NiCo<sub>3</sub> (No. 139), P = 2 GPa by DFT-r2SCAN → theoretical bandgap energy 0.00 eV
antimony pentachloride (SbCl<sub>5</sub>) (No. 194), P = 0.5 GPa by HSE06+D3 → theoretical direct band gap 3.051 eV
GaScYN<sub>3</sub> (No. 44), P = 7.5 GPa by DFT-PBEsol → theoretical direct band gap 1.486 eV
ZrGe<sub>2</sub>S<sub>3</sub>Se<sub>3</sub> (No. 8) by rev-vdW-DF2 → average DOS within approximately ±0.2 eV of the Fermi level 0.206 states/eV per atom
VZr<sub>4</sub>C<sub>4</sub> (No. 87) by DFT-PBEsol → second-order elastic constant C<sub>13</sub> 91.14 GPa, second-order elastic constant C<sub>33</sub> 434.7 GPa, second-order elastic constant C<sub>44</sub> 113.0 GPa, largest local spin magnetic moment μ<sub>spin</sub> 0.490 μ_B, polycrystalline Poisson's ratio ν (Hill average) 0.220, aggregate compressional wave velocity V<sub>P</sub> 7.619 km/s
MnNi6Cu (P4/mmm) by MACE-MPA-0 (machine-learned potential) → lowest q = 0 optical phonon frequency ν<sub>opt</sub> (minus sign if imaginary) 140.7 cm-1
Sr<sub>2</sub>Ca<sub>2</sub>Mg<sub>2</sub>P<sub>2</sub>BiSb (No. 8) by DFT-HSE06 → theoretical bandgap energy 1.29 eV
Ta<sub>5</sub>Hf<sub>3</sub>N<sub>8</sub> (No. 38) by TM → average DOS within approximately ±0.4 eV of the Fermi level 0.326 states/eV per atom
TaLi<sub>2</sub>O<sub>3</sub> (No. 15) by DFT (LDA) → theoretical bandgap energy 0.00 eV
AlCo<sub>4</sub>Mn<sub>3</sub> (No. 65), 42% unlike-species pairs, Cmmm ordering by DFT-r2SCAN → magnetic moment per atom 1.51 μ_B/atom
oxygen difluoride (OF<sub>2</sub>) (No. 141), P = 0.5 GPa by rev-vdW-DF2 → volume per atom 15.5 Å3/atom
Na<sub>2</sub>H<sub>11</sub>PO<sub>8</sub> (No. 31), +3% uniaxial deformation along [100], cell otherwise fixed by r2SCAN+D3(BJ)-ATM → theoretical direct band gap 5.874 eV